Pd$_4$Ni$_2$SnGe$_2$ (Pm) / DFT-PBEsol / volume 14.4 Å³ per atom
HgCdSe2, (11-20) film, about 9 Å thick, with Te for the outermost Se / r2SCAN+D3(BJ) / ionization energy 5.63 eV